Relaxed structures from a DFT study of these cases:
- an O vacancy with 2 La in place of 2 Hf beside it near the interface of amorphous HfO2 on amorphous InGaZnO4
- an O vacancy near the interface of amorphous HfO2 on amorphous InGaZnO4

They can include metastable forms and reference structures, such as a clean host or a free molecule. Learned potentials proposed many of the starting structures, and made any amorphous part.

A periodic cell (Ga20Hf38In20La2O159Zn20), relaxed in r2SCAN:
259
Lattice="11 0 0 0 11 0 0 0 26.3517" pbc="T T T"
O 7.862 1.045 0.088
O 6.025 8.416 0.117
In 1.705 9.328 0.246
O 5.158 0.117 0.491
O 4.335 5.761 0.478
O 3.412 8.293 0.718
Ga 0.822 4.352 0.759
In 9.515 2.168 0.918
O 10.327 5.603 0.911
Zn 5.21 2.035 1.053
O 0.206 7.963 1.128
Zn 6.961 7.537 1.615
O 7.592 9.78 1.556
O 7.153 5.453 1.693
In 4.822 9.591 1.837
In 1.855 1.058 1.92
In 9.675 9.595 1.866
O 0.725 10.306 1.863
O 0.717 2.857 2.02
O 1.808 5.387 2.013
Zn 7.246 0.609 2.066
O 3.627 2.168 2.226
Ga 8.955 5.529 2.275
In 3.604 6.633 2.274
O 8.78 7.478 2.293
O 6.618 2.437 2.377
Ga 0.624 6.793 2.495
O 9.246 0.855 2.649
O 9.196 3.68 2.673
O 5.347 7.775 2.802
Zn 2.906 3.788 2.906
Zn 6.169 4.227 2.898
O 3.18 10.457 2.853
O 1.95 7.843 3.173
O 5.821 10.885 3.399
O 4.479 4.883 3.456
Ga 1.586 9.639 3.591
Zn 4.197 0.946 3.735
O 10.432 5.955 3.664
In 0.076 3.874 3.817
Zn 8.116 2.46 3.86
O 10.323 9.32 3.932
O 1.213 0.642 4.104
O 7.664 6.019 4.505
In 9.12 7.638 4.52
In 10.181 0.408 4.601
O 1.968 4.025 4.602
In 5.787 7.227 4.766
Ga 6.827 10.41 4.83
O 3.665 6.829 4.928
O 6.742 3.306 5.017
O 7.296 8.687 4.99
O 8.154 0.713 5.217
O 10.183 2.647 5.207
O 3.715 1.766 5.4
In 3.652 4.81 5.537
O 2.048 9.453 5.452
Ga 7.264 4.84 5.863
In 2.008 0.651 6.101
Zn 5.41 2.189 6.06
Ga 2.987 8.017 6.109
O 5.956 0.118 6.306
O 5.641 5.63 6.295
O 9.923 7.555 6.466
O 10.953 10.774 6.495
O 4.754 8.489 6.672
Zn 0.396 8.83 6.768
Ga 10.623 3.075 6.947
Ga 7.723 0.994 7.078
O 8.353 4.91 7.349
O 0.078 4.79 7.398
O 1.829 7.442 7.4
Ga 4.873 10.155 7.449
O 3.28 4.465 7.546
O 0.987 1.946 7.621
Ga 9.769 6.123 7.558
O 6.454 2.269 7.679
Zn 5.565 6.991 7.697
O 3.145 10.753 7.705
O 9.181 2.182 7.757
O 8.463 10.609 8.043
Zn 1.752 5.607 8.06
In 10.393 0.418 8.44
O 7.213 7.271 8.645
O 0.609 9.572 8.824
In 7.788 3.491 8.883
O 5.771 10.416 9.001
Zn 2.017 2.29 9.177
Ga 4.207 4.524 9.217
O 4.492 6.445 9.178
In 7.568 9.192 9.222
O 10.272 6.701 9.29
Ga 2.392 10.02 9.253
Zn 5.486 1.377 9.414
O 3.927 2.664 9.544
O 6.094 4.489 9.932
Ga 10.909 8.35 10.042
O 3.659 8.927 9.988
O 2.406 5.375 10.052
O 7.168 1.963 10.229
O 2.159 0.479 10.3
O 10.081 0.954 10.411
Ga 3.15 7.143 10.45
O 9.063 3.971 10.503
In 6.33 6.595 10.511
O 9.286 9.055 10.569
Ga 9.662 5.693 10.727
O 1.28 2.755 10.943
O 1.41 7.897 11.022
O 6.512 8.76 11.049
Ga 4.939 9.804 11.134
O 5.074 0.639 11.284
In 8.277 0.624 11.313
Zn 0.639 0.578 11.541
In 3.408 1.808 11.581
Zn 6.771 3.308 11.647
Ga 1.718 4.409 11.59
O 8.204 6.427 11.554
O 0.037 5.237 11.848
O 4.524 6.765 11.758
O 3.498 3.896 12.078
In 9.944 3.168 12.311
In 8.597 8.436 12.515
O 0.309 9.918 12.531
O 7.966 2.159 12.816
Ga 4.434 5.269 12.759
O 4.309 9.393 12.829
Ga 1.086 8.297 12.927
O 6.178 4.565 12.981
O 8.031 10.472 12.97
O 10.808 1.513 13.182
O 10.404 7.473 13.316
O 2.703 0.983 13.359
O 2.023 6.687 13.415
O 1.2 3.902 13.539
Zn 7.842 5.726 13.569
Zn 5.611 8.296 13.604
O 7.276 7.552 13.81
O 9.456 4.527 13.875
Zn 10.374 10.668 13.971
Hf 0.228 5.701 14.072
Zn 3.296 10.278 14.186
Hf 1.442 2.118 14.428
Hf 7.462 0.917 14.539
O 4.251 5.543 14.563
O 1.881 8.853 14.724
O 5.668 2.243 14.946
Hf 5.678 4.217 15.164
Hf 2.984 7.107 15.259
O 9.021 10.822 15.333
O 4.723 8.155 15.356
O 0.742 0.289 15.527
O 7.413 5.094 15.49
O 6.105 10.839 15.566
O 8.461 2.283 15.661
O 2.874 2.615 15.788
O 1.63 5.626 15.788
O 10.166 5.988 15.845
O 0.104 2.757 15.911
Hf 9.253 4.159 16.106
O 3.557 10.591 16.14
Hf 4.519 1.305 16.442
Hf 10.014 1.114 16.543
Hf 5.585 9.288 16.82
Hf 1.269 9.677 16.759
O 7.391 8.454 16.889
O 5.201 4.494 17.008
O 2.285 7.812 17.123
O 10.731 8.253 17.087
Hf 0.548 6.401 17.385
Hf 1.762 3.342 17.471
O 10.889 4.334 17.605
La 6.836 6.292 17.647
O 8.338 4.404 17.845
O 10.517 10.614 17.801
O 5.857 1.328 17.926
O 4.875 7.59 17.908
O 3.389 2.093 18.144
Hf 9.021 8.93 18.096
O 9.383 1.953 18.274
O 2.205 10.251 18.388
O 2.102 5.112 18.557
O 7.981 10.573 18.622
O 5.053 9.969 18.723
O 1.002 2.105 18.782
La 5.297 3.314 19.023
O 8.285 7.358 19.132
Hf 3.502 8.515 19.109
Hf 9.812 3.743 19.25
O 10.595 6.127 19.283
Hf 9.681 0.44 19.698
Hf 2.567 0.864 19.697
Hf 6.329 0.286 19.841
O 1.627 7.799 19.757
O 10.025 9.196 19.933
O 6.959 2.382 20.328
O 4.536 1.318 20.442
O 8.473 4.791 20.376
Hf 1.356 5.79 20.361
O 0.558 0.267 20.686
O 2.97 9.968 20.689
O 9.685 2.243 20.78
O 0.324 4.117 20.779
Hf 9.22 6.637 20.822
O 4.195 7.532 20.754
O 4.261 4.124 20.877
O 8.154 0.141 21.011
Hf 0.753 9.187 21.076
O 2.298 2.146 21.375
O 5.986 9.93 21.524
O 0.051 7.072 21.744
Hf 7.582 3.575 21.807
Hf 0.391 2.285 21.866
O 7.96 7.794 21.878
Hf 4.44 5.809 21.979
O 6.419 5.311 22.112
O 2.353 5.899 22.096
Hf 4.114 2.399 22.338
Hf 4.138 9.313 22.319
Hf 7.92 9.749 22.425
O 2.048 8.708 22.65
O 10.096 9.568 22.6
O 8.825 5.435 22.817
O 4.027 0.293 22.874
O 6.136 2.558 22.967
O 5.067 7.484 23.212
O 8.724 2.807 23.312
O 4.039 4.303 23.356
O 0.595 0.836 23.472
Hf 7.215 6.707 23.54
Hf 1.405 7.017 23.496
O 0.39 3.41 23.554
O 8.493 0.083 24.062
O 7.284 8.722 24.146
O 3.221 2.129 24.328
Hf 9.661 4.387 24.371
Hf 10.391 10.438 24.399
O 6.103 0.305 24.581
Hf 7.296 1.98 24.605
O 10.995 6.033 24.618
O 3.897 9.328 24.568
O 2.881 6.421 24.72
Hf 4.102 0.294 24.92
O 5.833 5.824 24.876
O 0.554 8.634 24.922
Hf 1.176 2.077 25.018
O 8.44 6.323 25.235
Hf 3.973 4.353 25.319
Hf 4.528 7.451 25.36
O 8.2 3.595 25.641
O 5.518 3.071 25.797
Hf 7.256 10.016 25.797
O 10.773 0.816 25.948
Hf 10.084 7.275 25.914
O 10.713 3.347 25.956
O 9.276 9.259 25.957
O 2.227 3.691 26.086
O 2.352 0.404 26.152
Zn 6.862 4.875 26.232

A periodic cell (Ga20Hf38In20La2O159Zn20, charge +1, net moment 1 μB), relaxed in r2SCAN:
259
Lattice="11 0 0 0 11 0 0 0 26.3517" pbc="T T T"
O 7.856 1.018 0.089
O 6.029 8.377 0.117
In 1.722 9.283 0.264
O 5.162 0.081 0.467
O 4.344 5.709 0.457
O 3.433 8.251 0.701
Ga 0.828 4.335 0.752
In 9.497 2.175 0.922
O 10.309 5.555 0.893
Zn 5.215 2.006 1.044
O 0.236 7.909 1.131
Zn 6.972 7.525 1.632
O 7.581 9.758 1.563
O 7.156 5.44 1.714
In 4.832 9.566 1.832
In 1.848 1.034 1.904
In 9.677 9.582 1.871
O 0.731 10.273 1.851
O 0.724 2.841 2.009
O 1.816 5.368 2.003
Zn 7.256 0.592 2.073
O 3.626 2.141 2.2
O 6.631 2.423 2.348
Ga 8.964 5.509 2.281
In 3.625 6.593 2.261
O 8.802 7.464 2.27
Ga 0.653 6.774 2.52
O 9.259 0.825 2.63
O 9.201 3.657 2.682
O 5.35 7.752 2.799
O 3.184 10.436 2.828
Zn 2.91 3.756 2.899
Zn 6.179 4.199 2.918
O 1.982 7.83 3.17
O 4.478 4.856 3.443
O 5.818 10.873 3.384
Ga 1.6 9.622 3.59
Zn 4.19 0.924 3.722
O 10.441 5.936 3.659
In 0.086 3.851 3.814
Zn 8.123 2.44 3.865
O 10.338 9.302 3.926
O 1.227 0.619 4.089
O 7.678 6.016 4.495
In 9.129 7.63 4.513
In 10.193 0.395 4.588
O 1.975 4.007 4.592
In 5.792 7.223 4.765
Ga 6.837 10.404 4.811
O 3.672 6.803 4.929
O 6.736 3.307 4.987
O 7.307 8.682 4.968
O 8.163 0.711 5.197
O 10.198 2.62 5.202
O 3.715 1.754 5.382
In 3.664 4.786 5.527
O 2.06 9.436 5.45
Ga 7.272 4.831 5.848
Zn 5.408 2.183 6.048
In 2.017 0.64 6.097
Ga 2.997 7.996 6.105
O 5.963 0.123 6.274
O 5.651 5.617 6.284
O 9.942 7.549 6.453
O 10.967 10.766 6.476
O 4.768 8.485 6.644
Zn 0.418 8.823 6.748
Ga 10.634 3.053 6.942
Ga 7.724 0.99 7.064
O 8.355 4.91 7.336
O 0.091 4.772 7.366
O 1.842 7.419 7.4
Ga 4.888 10.154 7.417
O 3.291 4.407 7.532
Ga 9.787 6.102 7.524
O 0.998 1.931 7.631
O 6.458 2.269 7.658
Zn 5.579 6.987 7.676
O 3.163 10.747 7.701
O 9.182 2.18 7.753
Zn 1.769 5.571 8.026
O 8.476 10.607 8.025
In 10.406 0.406 8.416
O 7.194 7.285 8.662
O 0.648 9.58 8.805
In 7.772 3.491 8.86
O 5.793 10.423 8.955
O 4.462 6.44 9.117
Zn 2.041 2.277 9.183
Ga 4.214 4.515 9.2
In 7.561 9.21 9.215
O 10.255 6.678 9.261
Ga 2.431 10.029 9.267
Zn 5.464 1.324 9.431
O 3.949 2.654 9.578
O 6.091 4.509 9.918
O 2.398 5.341 10.022
Ga 10.915 8.327 9.966
O 3.674 8.931 10.044
O 7.124 1.981 10.226
O 2.202 0.489 10.311
O 10.093 0.959 10.381
Ga 3.135 7.123 10.39
O 9.025 3.974 10.51
In 6.296 6.619 10.505
O 9.317 9.048 10.534
Ga 9.639 5.698 10.709
O 1.291 2.74 10.964
O 1.396 7.872 10.967
O 6.549 8.794 11.078
O 5.066 0.572 11.33
In 8.278 0.663 11.26
Ga 4.92 9.727 11.277
Zn 0.647 0.632 11.503
In 3.441 1.822 11.609
Zn 6.753 3.359 11.622
Ga 1.711 4.412 11.575
O 8.177 6.422 11.55
O 4.489 6.75 11.682
O 0.025 5.252 11.829
O 3.48 3.919 12.118
In 9.917 3.216 12.32
In 8.56 8.431 12.448
O 0.517 10.012 12.597
O 7.941 2.171 12.804
Ga 4.403 5.329 12.768
Ga 1.101 8.307 12.851
O 8.265 10.514 12.937
O 6.146 4.582 12.986
O 4.328 9.301 12.971
O 10.786 1.548 13.173
O 10.417 7.529 13.267
O 2.039 6.761 13.421
O 2.766 1.083 13.451
O 1.17 3.964 13.548
Zn 7.798 5.783 13.546
O 9.443 4.58 13.872
O 7.322 7.624 13.855
Zn 10.292 10.668 13.869
Zn 5.835 8.74 14.039
Hf 0.222 5.772 14.062
Zn 3.195 10.3 14.127
Hf 1.372 2.172 14.405
Hf 7.49 0.935 14.495
O 4.25 5.587 14.582
O 1.877 8.89 14.825
O 5.656 2.222 14.985
Hf 5.66 4.223 15.141
O 6.203 10.538 15.114
Hf 3.016 7.181 15.283
O 9.054 10.874 15.336
O 7.392 5.108 15.439
O 0.771 0.357 15.596
O 4.795 8.133 15.633
O 8.425 2.307 15.693
O 2.78 2.766 15.788
O 1.627 5.729 15.789
O 10.152 6.034 15.839
O 0.05 2.812 15.893
Hf 9.24 4.189 16.072
O 3.646 10.607 16.081
Hf 4.304 1.409 16.35
Hf 10.013 1.152 16.557
Hf 1.222 9.697 16.753
O 7.391 8.653 16.932
Hf 5.618 9.612 16.908
O 5.244 4.54 17.016
O 10.715 8.291 17.121
O 2.315 7.846 17.206
Hf 0.526 6.436 17.392
Hf 1.729 3.419 17.486
La 6.866 6.416 17.468
O 5.707 0.884 17.642
O 10.868 4.374 17.595
O 8.312 4.482 17.808
O 10.472 10.653 17.848
O 4.948 7.867 18.027
O 3.402 2.16 18.127
Hf 9.012 8.981 18.153
O 9.356 1.996 18.297
O 2.241 10.323 18.339
O 2.064 5.185 18.561
O 1.005 2.123 18.759
O 7.932 10.611 18.752
O 5.088 9.863 18.947
La 5.394 3.214 18.955
O 8.258 7.36 19.101
Hf 9.776 3.793 19.237
Hf 3.338 8.58 19.152
O 10.54 6.125 19.282
Hf 9.629 0.499 19.744
Hf 2.533 0.904 19.694
O 1.513 7.849 19.78
O 9.969 9.234 19.995
Hf 6.359 0.201 20.059
O 6.977 2.287 20.298
O 4.537 1.278 20.4
O 8.4 4.777 20.351
Hf 1.305 5.824 20.384
O 0.515 0.311 20.694
O 0.311 4.123 20.748
O 2.881 9.992 20.699
O 9.633 2.308 20.824
O 4.374 4.112 20.766
Hf 9.176 6.608 20.816
O 4.105 7.553 20.763
O 8.181 0.152 21.154
Hf 0.678 9.224 21.152
O 2.299 2.179 21.357
O 6.01 9.896 21.622
Hf 7.608 3.524 21.814
O 0.014 7.034 21.759
Hf 0.382 2.31 21.873
Hf 4.451 5.775 21.92
O 7.952 7.763 21.892
O 6.423 5.265 22.134
O 2.353 5.867 22.084
Hf 4.124 2.366 22.326
Hf 4.098 9.255 22.34
Hf 7.968 9.698 22.51
O 2.034 8.676 22.661
O 10.121 9.524 22.652
O 8.827 5.371 22.792
O 4.011 0.267 22.853
O 6.137 2.508 22.922
O 5.066 7.437 23.188
O 4.037 4.274 23.292
O 8.69 2.79 23.372
O 0.584 0.83 23.469
Hf 7.214 6.649 23.538
Hf 1.404 6.973 23.507
O 0.387 3.41 23.55
O 8.517 0.017 24.118
O 7.295 8.66 24.182
O 3.237 2.118 24.309
Hf 9.64 4.38 24.414
O 3.914 9.293 24.54
Hf 10.415 10.424 24.463
O 6.111 0.272 24.562
O 10.998 6.009 24.632
Hf 7.252 1.98 24.651
O 2.894 6.376 24.707
Hf 4.106 0.267 24.907
O 5.835 5.776 24.87
O 0.563 8.601 24.941
Hf 1.181 2.063 25.013
O 8.456 6.254 25.215
Hf 3.974 4.321 25.276
Hf 4.543 7.411 25.355
O 8.199 3.569 25.709
O 5.52 3.012 25.75
Hf 7.255 9.992 25.812
O 10.722 3.319 25.946
Hf 10.087 7.246 25.939
O 10.788 0.804 25.968
O 9.288 9.229 25.991
O 2.357 0.372 26.124
O 2.232 3.678 26.063
Zn 6.863 4.875 26.259

A periodic cell (Ga20Hf38In20La2O159Zn20, charge +2), relaxed in r2SCAN:
259
Lattice="11 0 0 0 11 0 0 0 26.3517" pbc="T T T"
O 7.934 1.104 0.084
O 6.04 8.451 0.125
In 1.734 9.335 0.302
O 4.391 5.762 0.427
O 5.172 0.18 0.528
O 3.447 8.285 0.684
Ga 0.788 4.378 0.75
O 10.291 5.59 0.848
In 9.596 2.142 0.994
Zn 5.205 2.116 1.084
O 0.222 7.947 1.155
O 7.621 9.823 1.534
Zn 6.955 7.531 1.618
O 7.152 5.467 1.68
In 4.84 9.61 1.837
In 1.856 1.071 1.945
In 9.683 9.575 1.896
O 0.721 10.316 1.871
O 0.676 2.855 1.99
O 1.807 5.402 1.995
Zn 7.248 0.644 2.059
O 3.613 2.193 2.238
Ga 8.961 5.537 2.241
In 3.634 6.624 2.228
O 8.773 7.491 2.288
O 6.635 2.466 2.373
Ga 0.666 6.817 2.548
O 9.251 0.849 2.685
O 9.196 3.693 2.68
O 5.343 7.786 2.795
O 3.182 10.469 2.836
Zn 2.912 3.821 2.902
Zn 6.206 4.251 2.948
O 2.007 7.876 3.154
O 4.488 4.908 3.442
O 5.825 10.901 3.381
O 10.435 5.964 3.645
Ga 1.604 9.655 3.615
Zn 4.195 0.95 3.741
In 0.064 3.877 3.828
Zn 8.13 2.457 3.886
O 10.335 9.302 3.947
O 1.213 0.636 4.12
O 7.639 6.017 4.495
In 9.1 7.631 4.523
In 10.179 0.391 4.626
O 1.959 4.036 4.584
In 5.755 7.231 4.765
Ga 6.825 10.41 4.814
O 3.636 6.815 4.949
O 6.726 3.309 5.005
O 7.278 8.684 4.974
O 8.149 0.706 5.226
O 10.168 2.64 5.21
O 3.689 1.762 5.403
In 3.644 4.8 5.537
O 2.048 9.456 5.472
Ga 7.243 4.842 5.857
Zn 5.389 2.19 6.047
In 1.996 0.652 6.138
Ga 2.965 8.005 6.128
O 5.93 0.125 6.269
O 5.617 5.619 6.292
O 9.909 7.552 6.466
O 10.947 10.767 6.515
O 4.736 8.493 6.655
Zn 0.385 8.83 6.777
Ga 10.59 3.062 6.959
Ga 7.689 0.978 7.081
O 8.316 4.911 7.349
O 0.048 4.782 7.385
O 1.801 7.436 7.422
Ga 4.855 10.163 7.416
O 3.25 4.41 7.539
Ga 9.74 6.111 7.544
O 0.954 1.943 7.656
O 6.413 2.251 7.673
Zn 5.535 6.99 7.679
O 9.143 2.183 7.773
O 3.133 10.746 7.751
Zn 1.731 5.579 8.022
O 8.447 10.606 8.051
In 10.368 0.418 8.454
O 7.152 7.277 8.665
In 7.709 3.483 8.851
O 0.62 9.606 8.867
O 5.761 10.416 8.953
O 4.397 6.468 9.116
Zn 1.937 2.316 9.246
Ga 4.163 4.515 9.201
In 7.513 9.202 9.217
O 10.175 6.687 9.286
Ga 2.41 10.058 9.331
Zn 5.42 1.297 9.443
O 3.883 2.636 9.602
O 6.02 4.511 9.906
O 2.368 5.323 10.033
Ga 10.852 8.336 9.988
O 7.064 1.973 10.238
O 3.606 8.956 10.187
O 2.142 0.537 10.359
O 10.02 0.949 10.433
Ga 3.078 7.118 10.405
In 6.235 6.613 10.494
O 8.889 3.988 10.554
O 9.248 9.047 10.565
Ga 9.552 5.705 10.73
O 1.042 2.81 10.945
O 1.327 7.834 10.976
O 6.512 8.757 11.094
In 8.188 0.626 11.277
O 5.062 0.493 11.398
Ga 4.902 9.65 11.423
Zn 0.585 0.571 11.546
In 3.468 1.788 11.605
Zn 6.821 3.391 11.614
Ga 1.654 4.418 11.574
O 8.092 6.412 11.586
O 4.436 6.717 11.688
O 10.954 5.258 11.825
O 3.399 3.859 12.134
In 9.977 3.161 12.226
In 8.444 8.414 12.461
O 0.421 9.943 12.609
Ga 4.391 5.254 12.716
O 7.906 2.144 12.818
Ga 1.008 8.233 12.854
O 6.12 4.538 12.997
O 8.115 10.489 12.972
O 10.705 1.486 13.205
O 4.397 9.218 13.16
O 10.318 7.483 13.283
O 2.65 1.026 13.353
O 1.952 6.649 13.362
O 1.082 3.897 13.533
Zn 7.758 5.764 13.574
O 9.387 4.509 13.857
O 7.243 7.603 13.909
Zn 10.203 10.608 13.895
Hf 0.118 5.714 14.025
Zn 3.076 10.259 14.035
Zn 5.868 8.786 14.347
Hf 1.314 2.114 14.387
Hf 7.419 0.981 14.475
O 4.228 5.554 14.528
O 1.85 8.767 14.756
O 5.604 2.189 14.981
Hf 5.624 4.204 15.156
Hf 2.929 7.033 15.221
O 6.084 10.575 15.342
O 8.91 10.837 15.354
O 0.647 0.262 15.501
O 7.357 5.087 15.472
O 8.386 2.281 15.679
O 1.605 5.636 15.732
O 2.772 2.653 15.77
O 0.038 2.735 15.932
O 10.133 5.974 15.852
O 4.908 7.635 15.938
O 3.291 10.658 15.967
Hf 9.2 4.152 16.084
Hf 4.269 1.279 16.326
Hf 9.967 1.07 16.531
Hf 1.357 9.71 16.683
O 7.695 8.492 16.863
O 5.204 4.546 17.022
O 10.852 8.241 17.059
O 2.407 7.767 17.155
O 4.996 8.315 17.239
Hf 6.383 9.975 17.295
Hf 0.558 6.359 17.361
Hf 1.712 3.316 17.478
La 6.821 6.404 17.514
O 10.847 4.321 17.621
O 5.78 0.966 17.69
O 8.267 4.407 17.824
O 10.542 10.595 17.82
O 3.419 2.075 18.112
Hf 9.231 8.799 18.165
O 9.34 1.894 18.288
O 2.341 10.276 18.335
O 2.071 5.1 18.493
O 7.938 10.478 18.584
O 1.011 2.045 18.777
La 5.447 3.167 18.919
Hf 3.521 8.523 18.991
O 8.279 7.294 19.139
O 5.321 9.73 19.058
Hf 9.778 3.683 19.233
O 10.637 6.254 19.248
Hf 9.784 0.415 19.711
Hf 2.598 0.842 19.708
O 1.692 7.858 19.766
O 10.066 9.205 19.993
O 4.298 6.986 20.06
Hf 6.361 0.2 20.166
O 7.032 2.291 20.339
Hf 1.408 5.835 20.315
O 4.584 1.242 20.424
O 8.486 4.737 20.351
O 0.66 0.222 20.663
O 0.321 4.168 20.715
O 3.084 9.875 20.673
O 9.77 2.195 20.778
O 4.471 3.992 20.799
Hf 9.259 6.571 20.834
O 8.26 0.047 21.024
Hf 0.811 9.164 21.121
O 2.347 2.18 21.343
O 0.115 7.061 21.73
Hf 7.602 3.573 21.828
Hf 4.525 5.805 21.765
O 6.054 9.989 21.752
Hf 0.45 2.357 21.884
O 8.048 7.787 21.878
O 2.453 5.953 22.019
O 6.474 5.316 22.117
Hf 4.16 2.47 22.336
Hf 4.129 9.446 22.461
Hf 8.067 9.71 22.512
O 10.189 9.541 22.648
O 2.101 8.73 22.69
O 8.878 5.412 22.753
O 4.018 0.385 22.929
O 6.171 2.551 22.959
O 4.958 7.523 22.991
O 8.772 2.808 23.305
O 4.068 4.349 23.254
O 0.626 0.882 23.464
O 0.445 3.47 23.543
Hf 7.271 6.697 23.52
Hf 1.47 6.995 23.488
O 8.561 0.051 24.092
O 7.253 8.704 24.149
O 3.261 2.235 24.361
Hf 9.661 4.44 24.394
Hf 10.476 10.45 24.452
O 6.146 0.349 24.622
Hf 7.347 2.02 24.631
O 0.061 6.044 24.608
O 3.972 9.408 24.598
O 2.93 6.408 24.71
O 5.856 5.923 24.816
O 0.627 8.641 24.947
Hf 4.148 0.401 24.999
Hf 1.19 2.114 25.025
O 8.525 6.356 25.136
Hf 3.92 4.386 25.235
Hf 4.567 7.489 25.331
O 8.12 3.713 25.553
O 5.489 3.126 25.795
Hf 7.3 10.035 25.803
O 10.674 3.331 25.933
Hf 10.14 7.294 25.904
O 9.315 9.257 25.945
O 10.834 0.813 25.965
O 2.187 3.759 26.055
O 2.383 0.439 26.162
Zn 6.715 4.863 26.259
